Au3Hg4 in I4/mmm by DFT-r2SCAN -> enthalpy of formation 0.10 eV per atom
Nb2MoAs6 in C222 by PET-OMAD-S (machine-learned potential) (remark: doubtful: it relaxed to a cell whose proportions differ from the given one's by over 8%) -> enthalpy of formation -0.20 eV per atom
C5H10N2O2 in C2/c by r2SCAN+D3(BJ) -> enthalpy of formation -0.26 eV per atom
triclinic gold indium sulfide Au₅InS₄ in P1̄ by PET-OMat-S (machine-learned potential) -> enthalpy of formation -0.11 eV per atom
MgLa2Li3Al4 in P-4m2 by DFT-PBEsol -> enthalpy of formation -0.14 eV per atom
orthorhombic Mn-Co-Cu-Pt compound MnCo₂Cu₄Pt in Fmm2 by MACE-MPA-0 (machine-learned potential) -> enthalpy of formation 0.05 eV per atom
rhombohedral CdHg₂S₂Se in R3m by DFT-HSE06 -> enthalpy of formation -0.39 eV per atom
tetragonal Ta-Au-Cu compound TaAuCu in P4/nmm by PET-OMat-S (machine-learned potential) -> enthalpy of formation 0.01 eV per atom
rhombohedral silver thallium oxide AgTlO₂ in R3̄m by SevenNet-l3i5 (machine-learned potential) -> enthalpy of formation -0.48 eV per atom
Pd2TeSe6 in P-31m by DFT-r2SCAN -> enthalpy of formation -0.17 eV per atom
monoclinic Ta₃Si₅Ge in C2 by r2SCAN-L -> enthalpy of formation -0.30 eV per atom
monoclinic Pt-Pd-Ni compound Pt₂PdNi₃ in P2/m by MACE-MPA-0 (machine-learned potential) -> enthalpy of formation -0.06 eV per atom